triclinic ZnIn2Se2S2 in P1, Li dopant on a Zn site (Li_Zn) | r2SCAN+rVV10 with HSE06 band edges (remark: further charges may be stable) | E_ZPL (electron capture, initial charge 0) 1.77 eV | Franck–Condon shift for electron capture at charge 0 0.41 eV | average phonon energy for electron capture in charge state 0 24 meV | lower limit on the Huang–Rhys factor for electron capture by a center of charge 0 17.5 | classical energy barrier to non-radiative electron capture by the defect in charge state 0 1.11 eV | vertical emission energy for radiative electron capture by the 0 state 1.36 eV
PbCl2-type BaF2, O dopant on a F site (O_F), 4c site (0.36, 0.25, 0.43) | DD-RSH-CAM | trap level Et − Ev (-1/0) 7.17 eV | trap depth Ec − Et (-1/0) 5.38 eV
InAlSb2 in P-4m2, Sn on In's site, in the growth that favours it most | r2SCAN+rVV10 with HSE06 band edges (remark: further charges may be stable) | defect formation energy at mid-gap 0.38 eV
orthorhombic V3AsN in Cmcm, N diffusion via vacancies, path: the easiest | r2SCAN on a learned potential's paths | activation energy for migration 2.19 eV
Sr6TiO8 in Fm-3m, (100) surface, ending in Sr2TiO4 over O, from the bulk band edges | DFT-r2SCAN | E_vac − E_CBM 0.65 eV
chalcostibite CuSbS2, Sb on the Cu site (Sb_Cu) | r2SCAN+rVV10 with HSE06 band edges (remark: further charges may be stable) | PL band width W(300 K) for hole capture by the 0 state 0.24 eV
rhombohedral AgBiTe2 in R-3m | r2SCAN+rVV10 | formation energy from the elements -0.18 eV/atom
NASICON-type NaHf2(AsO4)3, Al dopant on a Hf site (Al_Hf) | r2SCAN with HSE06 band edges (remark: further charges may be stable) | PL FWHM (300 K, electron capture, initial charge 0) 0.79 eV